First-principles data

compound & symmetry & system & functional & remark & result \\
\hline
HfCr3Al2C2 & P3m1 & - & SevenNet-l3i5 (machine-learned potential) & - & formation energy per atom -0.26 eV/atom \\
cubic Laves phase ScIr2 & - & - & DFT (PBEsol) & - & bulk modulus K 239 GPa \\
PtSSe & P6_3mc & - & HSE06@PBE & - & calculated band gap E_g 0.86 eV \\
Zr2MoSi2 & P4/mbm & - & PET-OMAD-S (machine-learned potential) & without LO-TO splitting & highest phonon wavenumber at q = 0 (without LO–TO splitting) 424 cm^-1 \\
AuMnS2 & C2/c & - & DFT (PBEsol) & - & magnetic moment 0.53 μ_B/atom \\
WMo5N3 & P3m1 & - & HSE12s & - & DOS near E_F (about ±0.2 eV) 0.418 states/eV per atom \\
GeHf4S7Se3 & P3m1 & - & r²SCAN+rVV10 & - & formation energy per atom -1.48 eV/atom \\
K2UO4 (potassium uranate) & I4/mmm & - & HSE06 hybrid DFT & - & calculated direct band gap 4.114 eV \\
KNiGaF6 & P312 & - & SCAN0 & - & magnetic moment 0.22 μ_B/atom \\
PtInPb & P4/nmm & - & DFT (PBEsol) & - & formation energy per atom -0.33 eV/atom \\
MnC18N5H16O4 & P-1 & +4.5% uniaxial strain along [001] & rVV10 & without LO-TO splitting & highest phonon wavenumber at q = 0 (without LO–TO splitting) 3115 cm^-1 \\
Co3Ga & Pm-3m & +2% biaxial strain in the (001) plane, other dimensions held & PBEsol+SOC & - & magnetic moment 1.00 μ_B/atom \\
beta-molybdenum digermanide & I4/mmm & +2.4% biaxial strain in the (100) plane & WC & - & DOS near E_F (about ±0.2 eV) 0.305 states/eV per atom; Fermi velocity averaged over the Fermi surface 4.091 10⁵ m/s; strain energy 18.34 meV/atom; mean in-plane stress σ_∥ (positive = tensile) 7.652 GPa \\
Ca3SnF2 & Cmcm & at 1 GPa & r2SCAN meta-GGA & - & a 8.928 Å; length of lattice vector b 11.53 Å; lattice constant c 5.243 Å; ρ 3.408 g/cc; average nearest-neighbor distance 2.448 Å \\
BaCa2ZnSnSiO8 & P3 & - & HSE06 hybrid DFT & doubtful: it includes the strain energy of another functional's geometry & formation energy per atom -2.48 eV/atom \\
CrAlF6 & R-3 & - & PBEsol+DMFT & - & calculated band gap E_g 4.01 eV \\